{"compound": "interstitial O near the interface of SiO2 on the polar faces of 4H-SiC", "system": "2.2 Å into the 4H-SiC from interface 2, the C face, (000-1), of 4H-SiC against SiO2, bonded to 3 Si at charge +2, bonded to 1 C + 2 Si at charge -2", "method": "r²SCAN", "remark": "one site in one model; shallow levels aren't counted; includes a wider rearrangement of the stack; involves a charge that breaks a bond of the interface's own; the defect moves or rebonds away from this site; its depth differs with its charge", "stable charge state at the VBM of 4H-SiC [e]": 2, "lowest-formation-energy charge state at the 4H-SiC conduction band minimum [e]": -2}